Calculated properties

Formula	Space group	System	Method	Result	lab value
Co3CuAl2	P3m1	at 4.5 GPa	DFT (PBEsol)	lattice constant a 2.581 Å; lattice constant c 11.81 Å; density 7.172 g/cm³; mean distance to the nearest neighbour 2.436 Å; shortest distance from Cu to its first shell of neighbours 2.499 Å; longest distance from Cu to its first shell of neighbours 2.581 Å	-
ZrTi3Ni4In2Sb2	C2	-	HSE06 hybrid DFT	lattice constant a 8.392 Å; lattice constant b 11.89 Å; lattice constant c 5.940 Å; density 7.469 g/cm³; mean distance to the nearest neighbour 2.546 Å; β of the conventional cell 135.0 °	-
TiIrCo$_{4}$	F$\bar{4}$3m	-	DFT (PBEsol)	lattice constant a 6.552 Å; density 11.24 g/cm³; mean distance to the nearest neighbour 2.447 Å; shortest distance from Ti to its first shell of neighbours 2.717 Å; longest distance from Ti to its first shell of neighbours 2.837 Å	-
Mg$_{2}$Rh$_{3}$Pt	R$\bar{3}$m	at 2.5 GPa	r2SCAN meta-GGA	lattice constant a 5.103 Å; lattice constant c 12.70 Å; density 9.612 g/cm³; mean distance to the nearest neighbour 2.702 Å; mean distance from the Mg site to its 16 nearest neighbours 3.041 Å	-
RhBiS	P213	at 3 GPa	r2SCAN meta-GGA	lattice constant a 6.136 Å; density 9.890 g/cm³; mean distance to the nearest neighbour 2.502 Å; mean distance from the S site to its 4 nearest neighbours 2.487 Å	RhBiS (pyrite-type derivative, P213) at ambient pressure: a = 6.138 Å (298 K), density = 9.88 g/cm³ (298 K, X-ray density)
ordered NiZr$_{0.5}$Ti$_{0.5}$	C2/m	at 2.5 GPa	r2SCAN meta-GGA	lattice constant a 9.650 Å; lattice constant b 3.101 Å; lattice constant c 7.938 Å; density 7.170 g/cm³; mean distance to the nearest neighbour 2.522 Å; shortest distance from Zr to its first shell of neighbours 2.591 Å	-
Li$_{2}$AgAsI$_{6}$	R$\bar{3}$	at 2 GPa	HSE06 hybrid DFT	lattice constant a 7.112 Å; lattice constant c 20.21 Å; density 5.391 g/cm³; mean distance to the nearest neighbour 2.857 Å; shortest distance from I to its first shell of neighbours 2.832 Å; longest distance from I to its first shell of neighbours 2.985 Å	-
Ce2GeCl2	P-3m1	at 8 GPa	rev-vdW-DF2	lattice constant a 4.188 Å; lattice constant c 7.760 Å; density 5.971 g/cm³; mean distance to the nearest neighbour 2.798 Å; shortest distance from Ge to its first shell of neighbours 2.899 Å; longest distance from Ge to its first shell of neighbours 2.899 Å	-